Compound  Symmetry  System  Functional  Remark  Result
CuLaBaS2Se  Cmcm  -  HSE06  -  calculated direct gap Eg,dir 2.333 eV
ZnAgAu2  P4/mmm  -  HSE06  without LO-TO splitting  highest Γ-point phonon frequency 166 cm^-1
Ti2Ta2GeSi  P4mm  +1.5% [110]/[001] shear strain  PET-OMAD-S (machine-learned potential)  -  minimum optical phonon frequency ω_min at the Γ point (imaginary modes negative) 73.15 cm^-1
W2Hf2N3  Imm2  -  GGA-PBEsol  without LO-TO splitting  highest Γ-point phonon frequency 639 cm^-1
Sn3HfS7Se  R3m  -  HSE06  -  calculated band-gap energy 1.48 eV
Y2Ba2O5  C2/m  -3% axial strain in the [100] direction  r²SCAN  -  calculated band-gap energy 3.22 eV
Ca3S2Te  P-3m1  -  r²SCAN  -  minimum optical phonon frequency ω_min at the Γ point (imaginary modes negative) 96.12 cm^-1; lattice thermal conductivity (κxx + κyy + κzz)/3 at 300 K 6.031 W/(m·K); κL (⊥ c, 300 K) 6.439 W/(m·K); c-axis component of the lattice thermal conductivity tensor at 300 K 5.213 W/(m·K); average κL at 300 K (isotopically pure) 6.228 W/(m·K)
Ag2BaGeS2Te2  C2  -  r2SCAN+SOC  -  electron effective mass 0.57 mₑ